DFT results

Formula & Symmetry & experiment & Method & Result \\
\hline
CsGeCl3 (cesium trichlorogermanate) & Cmc21, #36 & CsGeCl3 (hexagonal): density 3.15 g/cm³ (298 K) & r2SCAN+rVV10 & density 3.37 g/cm³; energy above competing phases -15 meV/atom; cohesive energy 3.35 eV/atom \\
NiZn2 & Cmcm & - & r2SCAN & density 8.56 g/cm³; energy above competing phases 31 meV/atom; cohesive energy 2.72 eV/atom; states at Fermi level 0.29 per eV per atom \\